Calculated properties

According to DFT (r2SCAN), a freestanding 3.05 nm thick membrane with (112) surface orientation, made of tetragonal HfAl3 in I4/mmm, tetragonal (D022 structure, 13 atomic layers, 300 K, current along [11-1], by projection on atomic spheres) has a share of the ballistic conductance (layer 7 from the top, Al/Hf) of 7.0 %.

According to PBEsol on HSE06 geometries, substitutional Al on the In site complexed with substitutional Ga on the In site in bixbyite diindium trioxide in Ia-3, cubic (charge +1, spin 1/2, on the In site with 6 O at a mean 2.18 Å and the In site with 6 O at a mean 2.19 Å, about C1 symmetry, nucleus: O with 1 Al at 1.96 Å and 2 In at 2.22 to 2.35 Å, with the most spin) has an isotropic ¹⁷O hyperfine coupling a of -24.9 MHz, an axial ¹⁷O hyperfine coupling b (A∥ = a + 2b) of -86.2 MHz, a quadrupole coupling eQVzz/h of ¹⁷O of -7.88 MHz and a net spin on the atom (in its Voronoi cell) of 0.579 electrons.

According to hybrid DFT (HSE06), substitutional Hf on the Al site complexed with substitutional Mg on the Al site in theta-aluminum(III) oxide in C2/m, monoclinic (in its lowest form at each charge) (remark: the supercell may bias an open shell's anisotropy; not checked against measurements) has a change in formation energy at a hydrostatic volume change of -1.5% (charge -1, Fermi level at the valence band top) of 329 meV, a change in formation energy at a hydrostatic volume change of +1.5% (charge -1, Fermi level at the valence band top) of -325 meV, a change in formation energy at -2% biaxial strain in the (001) plane (charge -1, Fermi level at the valence band top) of 792 meV, a change in formation energy at +2% biaxial strain in the (001) plane (charge -1, Fermi level at the valence band top) of -811 meV, a change in formation energy at -1% strain under uniaxial stress along [100] (charge -1, Fermi level at the valence band top) of 98 meV and a change in formation energy at +1% strain under uniaxial stress along [100] (charge -1, Fermi level at the valence band top) of -97 meV.

At the hybrid DFT (HSE06) level, near-interface V_O in a ZrO2/SiO2/Si(001) heterostructure (2.3 Å into the amorphous SiO2 from interface 3, the second interface of SiO2 with ZrO2, at a site bonded to 2 Si, Fermi level at the VBM of Si, against O2 molecules) (remark: one site in one model; not checked against measurements) shows a formation energy (charge 0) of 5.64 eV.

According to rev-vdW-DF2, SiHF(ads) → SiH(ads) + F(ads) on CoSi2(110) with mixed Co/Si termination (remark: not checked against measurements) has a reaction energy (each species adsorbed separately) of -0.22 eV.

At the RPBE//rev-vdW-DF2 level, TaI5* → TaI4* + I* on Al-terminated Al3Ta(110) with 17.2 Al/nm² preadsorbed (1.4 nm² cell) (remark: the surface itself rearranges) shows an activation barrier from the adsorbed reactant of 0.12 eV.

According to r2SCAN+rVV10, a gain peak (mostly the scissor of BH2 bonded to C and Si) in the infrared difference spectrum (after less before, reacting groups only, field normal to the surface, 20 cm-1 line width) of the step BH3(g) → BH2* + H* (at the two atoms of one dimer (bare Si and bare C)) on clean Si(001)-(2×1) surface (2.4 nm² cell) (remark: not checked against measurements; the product may have lower forms) has an infrared intensity gained (per cell, as that of one line of the same height) of 9.6 km/mol.

At the DFT (r2SCAN) level, cubic nickel disilicide (NiSi2) in Fm-3m, cubic (fluorite-type structure, in tension along [100], other stresses relaxed) shows a true tensile stress (at 1% tensile strain) of 0.90 GPa, a true tensile stress (at 2.5% tensile strain) of 2.30 GPa, a true tensile stress (at 5% tensile strain) of 4.55 GPa, a true tensile stress (at 7.5% tensile strain) of 7.23 GPa, a true tensile stress (at 10% tensile strain) of 9.84 GPa and a true tensile stress (at 12.5% tensile strain) of 12.0 GPa.